Q: What does r2SCAN give for monoclinic La4TiPS2 (P2/m)?
A: The density is 5.184 g/cm³, the mean distance to the nearest neighbour is 2.981 Å, the lattice constant a is 7.331 Å, the lattice constant b is 4.155 Å, the lattice constant c is 7.687 Å and the β of the conventional cell is 107.1 °.

Task: estimate the r2SCAN result for rhombohedral Cr2CdC (R3m).
Answer: density 7.360 g/cm³, mean distance to the nearest neighbour 2.220 Å, lattice constant a 2.962 Å, lattice constant c 20.35 Å and mean distance from the Cd site to its 12 nearest neighbours 2.949 Å

Q: What does HSE06 give for tetragonal Ca4Sn3O10 (I4/mmm)?
A: The density is 4.980 g/cm³, the mean distance to the nearest neighbour is 2.126 Å, the lattice constant a is 4.020 Å, the lattice constant c is 27.92 Å and the mean distance from the Sn site to its 6 nearest neighbours is 2.013 Å.

Q: What does PBEsol give for Ru3Co3Ni (I4mm)?
A: The density is 10.95 g/cm³, the mean distance to the nearest neighbour is 2.487 Å, the lattice constant a is 2.579 Å, the lattice constant c is 24.56 Å and the mean distance from the Ru site to its first shell of neighbours is 2.683 Å.

Task: estimate the r2SCAN result for Zr4HfVN6 (C2/m).
Answer: density 7.217 g/cm³, mean distance to the nearest neighbour 2.075 Å, lattice constant a 12.51 Å, lattice constant b 3.250 Å, lattice constant c 8.102 Å and β of the conventional cell 108.6 °

Task: estimate the r2SCAN result for rhombohedral Y4Ru2NiGa (R-3m).
Answer: density 7.036 g/cm³, mean distance to the nearest neighbour 2.924 Å, lattice constant a 4.854 Å, lattice constant c 23.81 Å and mean distance from the Y site to its 14 nearest neighbours 3.172 Å

Task: estimate the HSE06 result for rhombohedral Cd5Hg2Te7 (R3m).
Answer: density 6.232 g/cm³, mean distance to the nearest neighbour 2.841 Å, lattice constant a 4.642 Å, lattice constant c 79.53 Å and mean distance from the Te site to its 4 nearest neighbours 2.842 Å

Task: estimate the r2SCAN result for monoclinic Ca4Cd2As2BiSb (Cm).
Answer: density 5.059 g/cm³, mean distance to the nearest neighbour 2.863 Å, lattice constant a 16.60 Å, lattice constant b 4.467 Å, lattice constant c 7.664 Å and β of the conventional cell 90.36 °

Q: What does PBEsol give for tetragonal Cr2Ru3Sn (P4/mmm)?
A: The density is 10.45 g/cm³, the mean distance to the nearest neighbour is 2.580 Å, the lattice constant a is 2.884 Å, the lattice constant c is 10.05 Å and the mean distance from the Sn site to its 14 nearest neighbours is 2.937 Å.

Q: What does r2SCAN give for Ca3CdNb2O9 (P-3m1)?
A: The density is 4.504 g/cm³, the mean distance to the nearest neighbour is 2.074 Å, the lattice constant a is 5.634 Å, the lattice constant c is 7.544 Å and the mean distance from the Cd site to its 6 nearest neighbours is 2.225 Å.

Q: What does r2SCAN give for SiZr3SnO10 (R3m)?
A: The density is 6.190 g/cm³, the mean distance to the nearest neighbour is 2.067 Å, the lattice constant a is 3.594 Å, the lattice constant c is 41.76 Å and the mean distance from the Si site to its 8 nearest neighbours is 2.027 Å.

Task: estimate the r2SCAN+rVV10 result for PdGaF6 (C2/m).
Answer: density 4.948 g/cm³, mean distance to the nearest neighbour 1.911 Å, lattice constant a 4.981 Å, lattice constant b 8.132 Å, lattice constant c 4.993 Å and β of the conventional cell 105.7 °